First-principles data

| Compound | Space group | Method | Theoretical band gap [eV] |
|---|---|---|---|
| cubic lead titanium ruthenium oxide Pb2TiRuO6 | Fm-3m | DFT (PBE) | 0.00 |